DFT results

rSCAN run on MgO (magnesia) in No. 166, +1.5% (0001) biaxial strain, out-of-plane dimension fixed finished: calculated E_g = 4.54 eV [measured: unstrained MgO (Fm-3m): band gap 7.6 eV]
PBEsol run on HfO2 (hafnium dioxide) in No. 87, cell parameters taken from TiO2 finished: calculated E_g = 4.63 eV [measured: unstrained HfO2 (phase not stated): band gap 5.9 eV]
TPSS run on CaZn2N2 in No. 164 (remark: doubtful: it includes the strain energy of another functional's geometry) finished: formation energy = -0.41 eV per atom
r2SCAN run on Ga4Cl7 in No. 166, P = 6 GPa finished: calculated E_g = 3.14 eV
revPBE run on HfWTi2O8 in No. 21, (001) in-plane biaxial strain of +1% finished: density of electronic states g(E) within roughly 0.4 eV on either side of the Fermi level = 0.450 states/eV per atom, spin polarization around the Fermi energy = 68.21 %, largest local magnetic moment (spin contribution) = 0.675 μ_B
MACE-MPA-0 (machine-learned potential) run on CrFePtNi in No. 25 finished: formation energy = -0.08 eV per atom
r2SCAN run on InAl2Sb3 in No. 1 (remark: doubtful) finished: average electron effective mass = 0.19 m_0
SevenNet-0 (machine-learned potential) run on MnRuPt3Ni3 in No. 99, (001) in-plane biaxial strain of +2% (remark: doubtful: it relaxed to a cell whose proportions differ from the given one's by over 8%) finished: volume per atom = 13.2 Å³ per atom
PBEsol run on ordered Sn0.5Ge0.5Si2N4 in No. 6, -3% (001) biaxial strain, out-of-plane dimension fixed finished: average electron effective mass = 0.51 m_0
HSE06@PBE run on ordered Ge0.25Si0.75 in No. 10, (001) in-plane biaxial strain of +1.6% (remark: doubtful: a single step from semilocal orbitals may not be sound here) finished: calculated E_g = 0.60 eV
PBE run on LiSbO3 (lithium metaantimonate) in No. 148, -4.5% (11-20) biaxial strain, out-of-plane dimension fixed (remark: doubtful) finished: hole effective mass m_h* harmonically averaged over directions = 2.656 m_0
PBE0 run on BaZrGe2O7 in No. 74 finished: calculated smallest direct gap = 4.727 eV
PBEsol run on NaTaS3 in No. 161 (remark: doubtful) finished: average ε_∞ = 14.65, static refractive index n(0) averaged over directions = 3.828
PBE run on Cd2MnZnSe4 in No. 8, cell parameters taken from Cd2MnZnS4 finished: ⟨d_NN⟩ = 2.437 Å, average Se-site bond length (4 nearest neighbors) = 2.485 Å
PBE run on Cd3STe2 in No. 8, (001) in-plane biaxial strain of +2.4% (remark: doubtful: the gap is so narrow that the bands may be inverted) finished: average electron effective mass = 0.05 m_0
LDA run on FeCoPtPd in No. 47 (remark: doubtful: it includes the strain energy of another functional's geometry) finished: formation energy = -0.05 eV per atom